* wurtzite-phase ZnO (0001) layer between two grounded Si-terminated NiSi2 (111) contacts, monodomain film of 8 cation layers, NiSi2 in the fluorite structure strained to match it, abrupt interfaces: LDA on r2SCAN+rVV10 geometries (remark: the same calculation in r2SCAN+rVV10 missed its lab check; carriers spilled into the film in r2SCAN+rVV10, so barriers and fields reflect a pinned band edge, not the interface; includes any change in the interface's bonding) Φn(P away from electrode) − Φn(P toward electrode) -0.49 eV
* amorphous Ga-Zn oxide (Ga:Zn = 1:2), Ga atom (bonded to 4 O; 3.66 Å from the defect) at interstitial H (charge -1; as H on metal; nearest metals Zn at 1.7 Å, Zn at 1.7 Å, Zn at 2.6 Å, Ga at 2.6 Å and Zn at 3.4 Å): HSE06 on r2SCAN geometries (remark: such values missed their lab check; a learned potential made the glass; usually not the lowest form at this charge) ⁷¹Ga quadrupolar coupling constant C_Q 29.9 MHz
* Al7ScN8 in Cm, No. 8, Ta substituting for Al (Ta(Al)), chemically ordered alloy, 2a site, 4 N neighbors, mean bond length 1.91 Å: HSE06 (remark: spin-orbit coupling matters here, and is left out; less sure for a partly filled d or f shell; the host's gap may be too narrow) (2+/+) defect level above the top of the valence band 3.29 eV, (2+/+) defect level below the bottom of the conduction band 2.09 eV, (+/0) defect level above the top of the valence band 3.93 eV, (+/0) defect level below the bottom of the conduction band 1.44 eV, (0/-) defect level above the top of the valence band 4.67 eV, (0/-) defect level below the bottom of the conduction band 0.71 eV
* fluorinated β-Ga2O3(010), with 2.9 terminal F and 8.7 bridging F per nm², etch step *GaF3 + HCl(g) → *GaF3-Cl + H (on 1 O) (HCl splitting its H-Cl bond), 1.37 nm² cell: HSE06-D3(BJ)//r2SCAN+rVV10 (remark: not checked against measurements; the surface is metastable, as it has a lower form) initial-state adsorption energy Ead (negative for binding) -0.62 eV, energy of the same dissociation (from the separated reactants to its lowest product found, which may be bonded otherwise than in the equation) -1.03 eV
* perovskite SrTiO3 with 3 Ba for Sr in 4 formula units, lowest arrangement found, stress-free, space group Pm, pseudocubic axes a ≤ b ≤ c: r2SCAN+rVV10 (remark: this method missed its lab check; a lower form of the perovskite cell exists; the cell is polar, so this may be a frozen ferroelectric's response; omits the quantum motion that keeps real SrTiO3 non-polar) frequency of the a-polarised soft phonon 167 cm^-1, soft-mode frequency along the b axis 168 cm^-1, soft-mode frequency (E ∥ c) 168 cm^-1, relative contribution of the soft mode to the lattice dielectric constant along a 0.46, proportion of the ionic dielectric response along b arising from the soft phonon 0.20, relative weight of the soft mode in the phonon part of the permittivity (E ∥ c) 0.20
* wurtzite zinc oxide in P6_3mc, No. 186, F substituting for O complexed with an O vacancy (F(O)–V(O)), in the energetically most favorable arrangement on its migration route: r²SCAN (remark: a rival form or path lies close; not checked against measurements) trace of the relaxation volume tensor for q = +1, EF at the VBM -4.0 Å^3, relaxation volume ΔV_rel of the +1 charge state, Fermi energy at the conduction band edge -2.3 Å^3
* gas-phase dissociative ionization e⁻ + TiCl2(OMe)2 → TiCl(OMe)2⁺ + Cl + 2 e⁻: ωB97M-V//ωB97X-D3(BJ) (remark: not checked against measurements) Eth (thermochemical, 0 K) 11.49 eV
* AcBbA BcCaB-stacked bilayer In2S3 (α-In2Se3 structure) with the tetrahedral sides facing each other, stacking order: bottom → top, anions: uppercase, doping: symmetric dual gate, carrier temperature: 300 K, geometry: fixed: r2SCAN+rVV10 (remark: not checked against measurements; rough if the carriers fill a light pocket) EF − E_VBM at a hole doping of 3×10¹³ cm⁻² 40 meV, EF − E_VBM at a hole doping of 1×10¹³ cm⁻² 69 meV, EF − E_VBM at a hole doping of 0.3×10¹³ cm⁻² 99 meV, Fermi level relative to the conduction band minimum at an electron density of 0.3×10¹³ cm⁻² 28 meV, Fermi level relative to the conduction band minimum at an electron density of 1×10¹³ cm⁻² 94 meV, Fermi level relative to the conduction band minimum at an electron density of 3×10¹³ cm⁻² 285 meV
* formation of cyclo[C(CCH)CHCHCHCH]* and H* from cyclo[C(CHCH)CHCHCHCH]* on the Mo(110) facet: RPBE//rev-vdW-DF2 (remark: not checked against measurements) reaction energy for separately adsorbed reactants and products -0.38 eV
* short-circuited Rh(111)/HfO2(001)/Rh(111) capacitor with a polar Pca2_1 film, 8 cation planes thick, fcc Rh strained to fit the film, abrupt single-domain model, polarization counted from cubic fluorite, at the interface that the polarization points away from: r2SCAN+rVV10 (remark: not checked against measurements; the electrode is strained by up to 5.8%) areal density of O(film)–Rh(electrode) contacts 12.7 per nm², d_min(O_film–Rh_electrode) 2.01 Å, mean contact distance d(O_film–Rh_electrode) 2.09 Å, areal density of Hf(film)–Rh(electrode) contacts 22.9 per nm², d_min(Hf_film–Rh_electrode) 2.89 Å, mean contact distance d(Hf_film–Rh_electrode) 3.46 Å
* Si (silicon) in Fd-3m, No. 227, ordered alloy with C substituting for 1 of 32 Si atoms, cell formula Si31C, SG I-43m, charge 0, shear plane (111), shear direction [11-2], other σij = 0: RPBE (remark: not checked against measurements; earlier instabilities weren't tested) ideal shear strength τ_max (first peak of true stress vs. strain) 7.74 GPa, engineering shear strain γm corresponding to the stress maximum 28 %, change in ideal shear strength relative to the pure host -0.9 %
* the first transition state in the aqueous oxidation of the Ge-Ge bond of Ge(GeH3)F2-GeH3 (a cluster model of germanium) by H2O2, 3 further explicit waters, etchant at 1 mol/L, multistep oxidation; at this point: Ge-O forms and 2 H transfers: ωB97M-V/SMD//B3LYP-D4 Wiberg bond order (WBO) of the germanium–germanium bond to the leaving group 0.93, intrinsic atomic orbital partial charge on the central germanium atom 0.97 e, net atomic charge of the leaving Ge from IAO population analysis 0.27 e, forming-bond Ge–O Wiberg index 0.47
* amorphous In-Zn oxide (In:Zn = 1:1), O atom (neighbours Zn at 1.95 Å (which has 4 O), Zn at 1.96 Å (5 O), In at 2.14 Å (4 O), In at 2.62 Å (6 O); 2.73 Å from the defect) at interstitial H (charge -1; as H on metal; nearest metals In at 1.8 Å, Zn at 2.3 Å, Zn at 2.6 Å, Zn at 2.7 Å and In at 3.2 Å): r²SCAN (remark: not checked against measurements; a learned potential made the glass; usually not the lowest form at this charge; without the cell's charged background, about 0.2 eV higher per unit of positive charge; with the core hole its sign may differ) O 1s binding energy shift in the initial-state approximation, relative to the O mean in the pristine film -0.32 eV, initial-state oxygen 1s core-electron binding energy minus that of the same atom without the defect -0.70 eV
* 3C-SiC (F-43m) with In on 0.926% of the C sites (4.5×10²⁰ cm⁻³), periodic array of neutral dopants, at the undoped r2SCAN lattice, no spin-orbit coupling: LAK on r2SCAN geometries (remark: not checked against measurements) calculated mean energy of the minority-spin In p level in the gap (above the valence band edge) 1.65 eV, calculated bottom of the minority-spin In p level in the gap (above the valence band edge) 1.59 eV, calculated top of the minority-spin In p level in the gap (above the valence band edge) 1.69 eV, filling of the minority-spin In p level in the gap 67 %, share on In of the minority-spin In p level in the gap 31 %
* Ge (germanium) in Fd-3m, No. 227, O occupying an interstitial site at a (111) extrinsic fault, net charge 0, measured from its minimum-energy position in the bulk: HSE06 on r2SCAN geometries (VASP) (remark: not checked against measurements) segregation energy at a site with 2 germanium neighbours, 2.1 Å from the fault centre -0.044 eV, segregation energy at a site with 2 germanium neighbours, 3.3 Å from the fault centre -0.077 eV
* Ti2N (dititanium nitride) in P4_2/mnm, No. 136, vacancy-assisted Mn migration, substitutional on the Ti site, paired with V_Ti: RPBE on r2SCAN geometries (remark: not checked against measurements) solute–vacancy binding energy (positive = attractive) 0.28 eV
* Cu in Fm-3m, neutral Cu vacancy: PBEsol on rescaled r2SCAN geometries (remark: not checked against measurements) defect formation enthalpy ΔHf 1.25 eV [measured: Cu (fcc, Fm-3m): vacancy formation energy 1.24 eV (monovacancy, positron annihilation)]
* gaseous WF6(SMe2), name: (dimethyl sulfide)hexafluorotungsten: ωB97M-V//ωB97X-D3(BJ) sulfur 3p content of the orbital vacated by vertical electron removal 70 %, fluorine 2p content of the orbital vacated by vertical electron removal 10 %, hydrogen 1s content of the orbital vacated by vertical electron removal 9 %, tungsten 5d content of the orbital vacated by vertical electron removal 5 %, root-mean-square radius of the orbital emptied on vertical ionisation 1.8 Å
* AlH(CH3)Cl(ads) → AlH(CH3)(ads) + Cl(ads) on Al3Sc(111) with mixed Al/Sc termination: optB88-vdW//rev-vdW-DF2 (remark: the same calculation in rev-vdW-DF2 missed its lab check) activation energy (Ea) relative to the adsorbed reactant state 0.04 eV, saddle-point energy with respect to the gaseous reactant -1.68 eV
* gaseous Al(vinyl)3: PBE0-D3(BJ) dipole moment μ 0.00 D, HOMO level -7.77 eV, calculated HOMO–LUMO gap 6.24 eV, zero point energy 330.7 kJ mol⁻¹, standard entropy S° at 298 K 397 J/(mol K), wavenumber of the strongest IR-active mode in the harmonic approximation 695 cm^-1
* CoSi (cobalt monosilicide) in P2_13, No. 198, antisite Co on the Si sublattice (Co(Si)): PBEsol + dilute-defect thermodynamics (remark: not checked against measurements) low-temperature effective formation energy at exact stoichiometry 1.36 eV
* Cu(C3H3N2)2⁻ (aq), linear, singlet, ligand bound by 2 ring N; ligand, in any protonation state: pyrazole: B3LYP-D4/C-PCM with no outer waters zero point energy EZP 313.9 kJ mol⁻¹, co-ordination number of the copper centre 2
* cluster of 2 molybdenum atoms on the (101) face of α-cristobalite SiO2 bearing 4.9 silicon-bound CH3 groups per square nanometer, unreacted adsorbed state: r2SCAN+rVV10 (remark: this method missed its lab check; rests on an intact structure that is metastable against reacting with the surface; the flat form isn't level) energy of the heaped or upright form less the flat-lying form -0.17 eV
* exchange reaction MoO2Br2(g) + BCl3(g) → MoO2BrCl(g) + BBrCl2(g): PW6B95-D3(BJ)//ωB97X-D3(BJ) (remark: not checked against measurements) molar reaction enthalpy ΔrH at T = 298 K 17.5 kJ mol⁻¹
* layered hexagonal (held flat) GaN with Zn on 8.33% of the cation sites and Ti on 8.33% of the cation sites, stress-free, one quasi-random Ga40Zn4Ti4N48 cell: HSE06 on r2SCAN+rVV10 geometries (remark: this method missed its lab check) calculated energy gap (counting any defect levels) 2.75 eV
* amorphous In-Ga-Zn-O (In:Ga:Zn = 4:2:3), O atom (bonded to 3 In and 1 Zn; 2.95 Å from the defect) at interstitial H (charge -1; as H on metal; nearest metals In at 1.8 Å, Zn at 2.3 Å, In at 2.8 Å, Zn at 3.0 Å and Zn at 3.1 Å): r²SCAN (remark: such values missed their lab check; a learned potential made the glass; usually not the lowest form at this charge) ¹⁷O NMR quadrupolar coupling parameter C_Q -2.40 MHz, asymmetry parameter of the nuclear quadrupole interaction 0.49
* amorphous organosilicate dielectric (SiCOH) with a CH2 bridge fraction of 0.25 (model composition Si32C16O48H32), reaction Si-O + NH3 → Si-NH2 + H-O of one molecule with one Si-O bond, for one representative 1.62 Å Si–O bond, attacked Si coordinated by 4 O, leaving O by 2 Si, Si–O–Si angle 144°: r2SCAN on r2SCAN+rVV10 geometries (remark: the same calculation in r2SCAN+rVV10 missed its lab check on reaction energies; the glass is a bond-switching model) product-state energy with the free molecule plus empty glass as the zero of energy (negative = more stable) 1.37 eV
* gas-phase ion-pair formation e⁻ + GeH2(NMe3) → GeH2⁻ + NMe3⁺ + e⁻: r2SCAN-D4//ωB97X-D3(BJ) (remark: not checked against measurements) Eth (thermochemical, 0 K) 7.45 eV
* polar orthorhombic (Pca21) Hf0.5Zr0.5O2 with In on 12.5% of the cation sites and compensating vacancies on 3.12% of the O sites, fully relaxed (zero stress), one Hf14Zr14In4O62 SQS realization, single ferroelectric domain, Voigt axes 1 ∥ long lattice vector and 3 ∥ P counted from fluorite: r²SCAN (remark: not checked against measurements) C11 306 GPa, C22 378 GPa, C33 385 GPa, C23 131 GPa, C13 97 GPa, C12 126 GPa
* wurtzite AlN (0001) slab model (space group P63mc, 10 cation layers, no substrate), 3 each of F⁻ and H⁺ adsorbed on the positive and negative surfaces, respectively, per 2×2 cell of 33 Å²: r2SCAN+rVV10 (remark: not checked against measurements; sensitive to the arrangement of H) ΔE_vac (P+ surface minus P− surface) 6.50 eV
* hydroxylated α-Al2O3(0001), with 15.3 bridging OH per nm², surface O atom (bonded to H and 2 Al, and to B of the adsorbate; donating 2 H bonds to O; 0.2 Å above the adsorbate-free surface's top heavy atom) beside intact adsorbed BF3, coverage 0.73 per nm²: r2SCAN ΔSCF on r2SCAN+rVV10 geometries (remark: its lab check passed, but had no case like this) O 1s core-level binding energy (CLBE, from the surface's pre-adsorption vacuum level, aligned to one measured peak) 537.23 eV, XPS chemical shift of O 1s from the substrate component 2.99 eV, initial-state contribution to the O 1s core-level shift relative to the substrate peak 2.23 eV, core-hole screening contribution to the O 1s BE shift relative to the substrate signal 0.76 eV
* one N2 molecule on free-standing monolayer 1H-MoS2 with one Mo vacancy: r2SCAN+rVV10 (remark: the gas bonds to the opening on its way, and may stay there) change in zero-point energy on going from the free gas to the transition state for passing through 0.072 eV